1. LaB8 (space group P6/mmm): DFT (PBEsol) formation energy 0.61 eV per atom
2. AgGe2As3 (space group Cc): HSE06 hybrid DFT formation energy 0.00 eV per atom
3. BaPt2As2 (space group I4/mmm), phosphorus atom occupying an arsenic lattice site (PAs), substitution level 1/10: r2SCAN meta-GGA lattice parameter along the a axis 4.700 Å, length of lattice vector c 9.836 Å, average distance from the dopant site to its 4 nearest neighbors 2.420 Å, relative change in volume per atom -0.565 %
4. CsCl2 (space group I4/mmm), strontium atom occupying a cesium lattice site (SrCs), substitution level 1/10: DFT (PBEsol) (remark: doubtful: the cell's symmetry or starting geometry may have kept it from a lower structure) ΔE_sub -2.02 eV
5. Mg2GaIn3O8 (space group R3m): r2SCAN meta-GGA hole effective mass (harmonic mean over directions) 1.371 mₑ, median optical transition energy E_med 9.257 eV
6. BaAg2AlSe4 (space group I222), (001) surface plane, 12.0-Å-thick slab: r2SCAN meta-GGA N(E) within ~0.2 eV of EF 0.330 states/eV per atom
7. NiAs-type PtSn (space group P63/mmc), Ti substituting for Pt, 1 in 16: r2SCAN meta-GGA (remark: doubtful) ΔE_sub 1.17 eV
8. NaBTiO4 (space group I-4), cadmium atom occupying a boron lattice site (CdB), substitution level 1/5: r2SCAN meta-GGA net spin magnetization integrated over the cell 1 μB, highest spin moment of any atom 0.059 μB